## Si on C's site near the interface of SiO2 on 4H-SiC(1-100), 0.2 Å into the amorphous SiO2 from interface 1, at a site bonded to 1 O + 3 Si
TASK results
remark: one site in one model; shallow levels aren't counted
lowest-formation-energy charge state with the Fermi level at the valence band edge of 4H-SiC: 1 e
stable charge state for E$_F$ at the 4H-SiC conduction band minimum: 0.00 e